Calculated properties

cubic CCa₈ in Fm-3m, #225 was studied in r²SCAN, where its density equals 1.66 g/cm^3, its atomization energy per atom equals 2.66 eV per atom and its N(EF) equals 0.914 per eV per atom.